Calculated properties

1. TiUCoO6 (#149): r²SCAN+U crystallographic density D_x 7.02 g/cm^3, ΔE vs. competing phases 36 meV/atom
2. Lu2Sr3O2F8 (#139): r2SCAN meta-GGA crystallographic density D_x 6.07 g/cm^3, ΔE vs. competing phases 51 meV/atom, cohesive energy 5.94 eV atom⁻¹
3. MoZrI2Br4 (#12): r²SCAN+U crystallographic density D_x 4.43 g/cm^3, ΔE vs. competing phases 64 meV/atom
4. LiBaBr3 (Pnma): r2SCAN meta-GGA crystallographic density D_x 4.40 g/cm^3, ΔE vs. competing phases 26 meV/atom, cohesive energy 3.72 eV atom⁻¹
5. Zr3Ag (Pm-3n): r2SCAN meta-GGA crystallographic density D_x 7.42 g/cm^3, ΔE vs. competing phases 65 meV/atom, cohesive energy 4.99 eV atom⁻¹, DOS at the Fermi level 1.26 per eV per atom
6. LiYPdGe2 (I-4m2): r2SCAN meta-GGA crystallographic density D_x 6.49 g/cm^3, ΔE vs. competing phases -46 meV/atom, cohesive energy 4.31 eV atom⁻¹, DOS at the Fermi level 0.30 per eV per atom
7. MnMgLiTe3 (#8): r2SCAN meta-GGA crystallographic density D_x 4.10 g/cm^3, cohesive energy 2.95 eV atom⁻¹, DOS at the Fermi level 0.401 per eV per atom
8. Bi3Pt3O11 (Pn-3): r2SCAN meta-GGA crystallographic density D_x 11.07 g/cm^3, ΔE vs. competing phases -42 meV/atom, cohesive energy 4.24 eV atom⁻¹, DOS at the Fermi level 0.35 per eV per atom